crystal  system  functional  remark  result
gas-phase dissociative ionization e⁻ + Co(acac)(CO) → Co(CO)⁺ + acac + 2 e⁻  acac: acetylacetonato  r2SCAN-D4//ωB97X-D3(BJ)  not checked against measurements  E_th (thermochemical, 0 K) 11.88 eV
clean Ge(001)-(2×1) apart from the reaction site  reaction SiCl3* → SiCl2* + Cl* (decomposition of an adsorbed fragment; the group's Cl moves to a surface Ge atom that is two bonds from its site, and its Si atom bonds to a surface Ge atom that is two bonds from its site) at the two atoms of one dimer (Ge-SiCl3 and Ge-Cl), in-plane supercell area 2.56 nm²  RPBE//r2SCAN+rVV10  r2SCAN+rVV10 missed its lab check on barriers; a state with two lone dangling bonds may have a lower, spin-polarized form; the saddle may be that of another motion  activation barrier, largest rise from a minimum to a saddle 1.16 eV; E_a,rev (largest minimum-to-saddle rise) 0.52 eV
(101) surface of α-cristobalite SiO2 with a single-silanol density of 4.9 nm⁻²  etch step (*NH)SiF2(CH3) + HF(g) + NH3(g) → *NH2 + NH3(g) + SiF3(CH3)(g) (HF breaking the last Si-N back bond, with NH3 as the proton's relay), A_cell = 1.63 nm²  r2SCAN+rVV10  this method missed its lab check on barriers; a lower path may exist; a proton is already shared or passed in the adsorbed state  intrinsic activation barrier (referenced to the adsorbed reactants) 0.59 eV
C2H4 adsorbed on the Si-terminated HfSi(210) surface (b < c < a)  -  r2SCAN+rVV10//rev-vdW-DF2  the same calculation in rev-vdW-DF2 missed its lab check  adsorbate binding energy (negative = attractive) -0.89 eV; formation energy with CH4(g) and H2(g) as reference states 1.73 eV